When B1 Sb32 Sn16 Zn15 (space group No. 81) is calculated with HSEsol, the enthalpy of formation is -0.06 eV per atom.

We ran DFT-HSE06 on Hg4 Mg1 Te5 (space group No. 119) and found that its enthalpy of formation is -0.43 eV per atom.

When Mo4 Ta1 (space group No. 87) is calculated with DFT-r2SCAN, the enthalpy of formation is -0.11 eV per atom.

We ran DFT-r2SCAN on antiperovskite Nd3PbN (space group No. 221) and found that its enthalpy of formation is -1.04 eV per atom.

We ran DFT-r2SCAN on Ge8 H1 Nd2 Ni12 (space group No. 156) (spin-unpolarized) and found that its enthalpy of formation is -0.40 eV per atom.

When N2 Y3 (space group No. 166) is calculated with r2SCAN+D4, the enthalpy of formation is -1.59 eV per atom.

When kesterite CuZn2InS4 is calculated with DFT-r2SCAN, the enthalpy of formation is -0.81 eV per atom.

When N4 Zn1 Zr8 (space group No. 87) is calculated with DFT-r2SCAN, the enthalpy of formation is -1.25 eV per atom.

When rock-salt calcium polonide is calculated with r2SCAN+rVV10, the enthalpy of formation is -1.63 eV per atom.

When Co1 Hf1 In1 (space group No. 63) is calculated with DFT-r2SCAN, the enthalpy of formation is -0.26 eV per atom.

We ran DFT-r2SCAN on Sb31 Sc32 Zn1 (space group No. 229) (spin-unpolarized) and found that its enthalpy of formation is -0.67 eV per atom.

We ran DFT-HSE06 on Cd4 Hg1 S5 (space group No. 160) and found that its enthalpy of formation is -0.67 eV per atom.

When Ge1 In1 Te3 (space group No. 162) is calculated with optB86b-vdW, the enthalpy of formation is -0.17 eV per atom.

When LiPt3B (space group P-62m) is calculated with DFT-PBEsol, the enthalpy of formation is -0.51 eV per atom.

We ran r2SCAN+rVV10 on Cd8 Cu16 Mo1 Sn7 Te32 (space group No. 121) and found that its enthalpy of formation is -0.22 eV per atom.

We ran DFT-r2SCAN on Ca12 O32 Ru1 V7 (space group No. 1) and found that its enthalpy of formation is -2.95 eV per atom.

When C2 Ga1 Hf3 (space group No. 194) is calculated with DFT-r2SCAN, the enthalpy of formation is -0.95 eV per atom.

When CuAlGeSe4 (space group I-4) is calculated with DFT-r2SCAN, the enthalpy of formation is -0.57 eV per atom.

When N4 O2 Ti9 (space group No. 165) is calculated with DFT-r2SCAN, the enthalpy of formation is -1.86 eV per atom.

When CrFe15P64 (space group C2) is calculated with DFT-r2SCAN, the enthalpy of formation is -0.32 eV per atom.

We ran DFT-r2SCAN on Be2 Ca3 Si4 (space group No. 189) and found that its enthalpy of formation is -0.47 eV per atom.

We ran DFT-r2SCAN on Fe1 Hf48 Mg15 N16 (space group No. 42) and found that its enthalpy of formation is -0.74 eV per atom.

When La7 Ni16 (space group No. 121) is calculated with DFT-r2SCAN, the enthalpy of formation is -0.28 eV per atom.

When SmMoO4F (space group P21/c) is calculated with DFT-HSE06, the enthalpy of formation is -2.89 eV per atom.

When L21 Pd2ZrIn is calculated with DFT-r2SCAN, the enthalpy of formation is -0.75 eV per atom.

We ran HSE06+D3 on AlS (aluminum monosulfide) (space group No. 194) and found that its enthalpy of formation is -0.97 eV per atom.

We ran DFT-r2SCAN on GaSiSe (space group R-3m) and found that its enthalpy of formation is -0.46 eV per atom.

When Au2 Lu2 Sn1 (space group No. 127) is calculated with DFT-r2SCAN, the enthalpy of formation is -0.86 eV per atom.

We ran r2SCAN+rVV10 on Sb3 Si1 Zr5 (space group No. 193) and found that its enthalpy of formation is -0.93 eV per atom.

When C4 Ta2 Ti3 (space group No. 12) is calculated with DFT-r2SCAN, the enthalpy of formation is -0.88 eV per atom.

We ran r2SCAN+rVV10 on KZr2Te6 (space group Amm2) and found that its enthalpy of formation is -0.97 eV per atom.

We ran HSEsol on Cs7MnPd4I24 (space group Cm) and found that its enthalpy of formation is -0.85 eV per atom.